First-principles data

compound & system & functional & remark & quadrupole coupling C_Q of ⁷¹Ga [MHz] & field-gradient asymmetry η \\
\hline
amorphous InGaZnO4 with a low mass density of 5.24 g cm⁻³ & Ga atom (bonded to 4 O at 1.81 to 1.95 Å), pristine structure from quench run 6 & r2SCAN & such values missed their lab check; a learned potential made the glass & 23.6 & 0.79 \\